DFT results

According to DFT-r2SCAN, an O atom (bonded to 3 Ga at 1.80 to 2.05 Å) in amorphous Ga-Zn oxide (Ga:Zn = 5:1) (defect-free, quenched sample 8) (remark: such values missed their lab check; a learned potential made the glass) has a ¹⁷O QCC (C_Q) of -4.26 MHz and a quadrupolar asymmetry of 0.72. At the DFT-r2SCAN level, an O atom (bonded to 1 In and 2 Ga at 1.83 to 2.13 Å) in amorphous In-Ga oxide (In:Ga = 1:5) (defect-free, quenched sample 7) (remark: such values missed their lab check; a learned potential made the glass; the sign means little, as η is near 1) shows a ¹⁷O QCC (C_Q) of -3.99 MHz and a quadrupolar asymmetry of 0.91.